DFT results

hexagonal Ti<sub>2</sub>Li (space group P6<sub>3</sub>/mmc); r2SCAN (remark: doubtful: it relaxed to a cell whose proportions differ from the given one's by over 8%); formation energy: 0.4 eV/atom
orthorhombic MoTiGe<sub>2</sub>Si<sub>2</sub> (space group F222); PET-MAD-S 1.6 (machine-learned potential); formation energy: -0.3 eV/atom
trigonal LaCd<sub>2</sub>Ge<sub>2</sub> (space group P-3m1); PBE+D3(BJ) (remark: doubtful: it includes the strain energy of another functional's geometry); formation energy: -0.4 eV/atom
cubic ordered SrTe<sub>0.25</sub>S<sub>0.75</sub> (space group Pm-3m); SCAN; formation energy: -2.3 eV/atom
hexagonal Zr<sub>2</sub>MoC (space group P6<sub>3</sub>/mmc); RPBE (remark: doubtful: it includes the strain energy of another functional's geometry); formation energy: -0.2 eV/atom
scheelite-type NaO<sub>4</sub>I; PBEsol; formation energy: -0.7 eV/atom; vs observed: formation enthalpy = -429.3 kJ/mol (298.15 K)
hexagonal TiV<sub>2</sub>CN<sub>2</sub> (space group P-6m2); PBEsol; formation energy: -1.0 eV/atom
GaAlAs2 (space group R-3m); LDA; formation energy: -0.1 eV/atom
YSc2InN4 (space group Cmmm); r2SCAN; formation energy: -1.5 eV/atom
Co2RhAl3 (space group P-3m1); revTPSS (remark: doubtful: it includes the strain energy of another functional's geometry); formation energy: -0.7 eV/atom
PbGeSeTe (space group R3m); PET-OMAD-S (machine-learned potential); formation energy: -0.3 eV/atom
TiAl2 (space group Cmmm); PBEsol; formation energy: -0.4 eV/atom
WMoGe (space group P3m1); PBE (remark: doubtful: it includes the strain energy of another functional's geometry); formation energy: 0.3 eV/atom
trigonal CaAl<sub>2</sub>Ge<sub>2</sub> (space group P-3m1); PBE; formation energy: -0.4 eV/atom
tetragonal TaHfC<sub>2</sub> (space group P4/mmm); WC; formation energy: -0.9 eV/atom
hexagonal Ta<sub>2</sub>MoN<sub>3</sub> (space group P-6m2); PBEsol; formation energy: -1.0 eV/atom
cubic TiNbMoAl (space group F-43m); SevenNet-0 (machine-learned potential); formation energy: -0.3 eV/atom
tetragonal LaRuGa (space group P4/nmm); PBE (remark: doubtful: it includes the strain energy of another functional's geometry); formation energy: -0.5 eV/atom
NbRu2Al (space group P4/mmm); SevenNet-0 (machine-learned potential); formation energy: -0.6 eV/atom
trigonal InGaNAs (space group P3m1); r2SCAN; formation energy: 0.1 eV/atom
orthorhombic ordered Hf<sub>0.5</sub>Ti<sub>0.5</sub>GeSi (space group F222); PBE; formation energy: -0.4 eV/atom
VZrTi2N4 (space group P4/mmm); PBEsol; formation energy: -1.7 eV/atom
antiperovskite Ca<sub>3</sub>GeN; PBE; formation energy: -0.7 eV/atom
inverse perovskite Sc<sub>3</sub>InC; r2SCAN (remark: doubtful: it includes the strain energy of another functional's geometry); formation energy: -0.9 eV/atom
trigonal NbRe<sub>2</sub> (space group P-3m1); PBE (remark: doubtful: it includes the strain energy of another functional's geometry); formation energy: 0.0 eV/atom
trigonal ordered Ta<sub>1.5</sub>Nb<sub>0.5</sub>C (space group P3m1); PBEsol; formation energy: -0.6 eV/atom
orthorhombic Ga<sub>2</sub>NP (space group Pmc2<sub>1</sub>); PBEsol; formation energy: -0.3 eV/atom
rhombohedral AlTaC<sub>2</sub> (space group R-3m); r2SCAN; formation energy: -0.3 eV/atom
trigonal ordered Hg<sub>0.5</sub>Zn<sub>0.5</sub>Se (space group P3m1); PET-OMAD-S (machine-learned potential); formation energy: -0.4 eV/atom
tetragonal HfZr<sub>2</sub>CN<sub>2</sub> (space group I4mm); MACE-MPA-0 (machine-learned potential); formation energy: -1.5 eV/atom
tetragonal ordered Sn<sub>0.25</sub>Si<sub>0.25</sub>Ge<sub>0.5</sub> (space group P-4m2); PET-OMAD-S (machine-learned potential); formation energy: 0.1 eV/atom
HfSiSe (space group P4/nmm); PET-OMAD-S (machine-learned potential); formation energy: -1.1 eV/atom